CdGeN2 (Pna2_1, No. 33)
functional: a calculation of effective masses (r²SCAN on HSE06's structure, without spin-orbit coupling)
distance from the electrons' edge to the other spin's: 0.00 eV
electrons' distance to the next band at their edge: 3.03 eV
holes' least distance to the next band, among the states near their edge: 0.00 eV
hole mass in the lightest direction: 0.80 mₑ
hole mass in the heaviest direction: 3.91 mₑ
distance from the holes' edge to the other spin's: 0.00 eV

chalcopyrite BeSnAs2
functional: DFT-r2SCAN
distance from the electrons' edge to the other spin's: 0.00 eV
electrons' distance to the next band at their edge: 0.60 eV
holes' least distance to the next band, among the states near their edge: 0.00 eV
hole mass in the lightest direction: 0.30 mₑ
hole mass in the heaviest direction: 0.36 mₑ
distance from the holes' edge to the other spin's: 0.00 eV